Simulation summary

rock salt MnO, (100) surface plane by the study of adsorption in HSE06+D4 (starting from r²SCAN's structures) → ΔE<sub>ads</sub>(CO) at the HSE06-D4 level -0.31 eV, ΔE<sub>ads</sub>(H<sub>2</sub>O) at the HSE06-D4 level -0.54 eV, HSE06-D4 relative adsorption energy ΔΔE_ads(CO − H<sub>2</sub>O) 0.24 eV